First-principles data

Calculations on yttrium pyrogermanate (C2/m, #12) with HSE yield a computed minimum direct band gap of 5.90 eV.
With HSE, we obtain for double perovskite WMgLaNaO6 (C2/m, #12) a computed minimum direct band gap of 4.75 eV, a mass density of 6.45 g/cm³ and an energy above the convex hull of competing phases of -7 meV per atom.
Calculations on Sr3Sb2O8 (R-3m, #166) with HSE yield a computed minimum direct band gap of 4.52 eV.
With HSE, we obtain for Al5As3S3 (Pmm2) a computed minimum direct band gap of 2.31 eV, a computed fundamental gap including spin–orbit effects of 2.30 eV, a mass density of 2.99 g/cm³ and an energy above the convex hull of competing phases of 29 meV per atom.